DFT-PBEsol run on NiSrSi2 in R-3m, (10-10) facet, 5.6 Å thick layer finished: surface energy = 1.40 J/m²
PET-OMat-S (machine-learned potential) run on AgTaHf in P4/nmm finished: elastic constant C44 = 70.60 GPa, Poisson's ratio (Hill average) = 0.311, longitudinal speed of sound in a polycrystal = 3.896 km/s, transverse speed of sound in a polycrystal = 2.040 km/s, elastic Debye temperature = 254.0 K